tetragonal HfTiH4 [P4/mmm, #123] by WC (remark: doubtful: it includes the strain energy of another functional's geometry) → mixing energy relative to TiH2 and HfH2 in the I4/mmm structure 2.649 meV atom⁻¹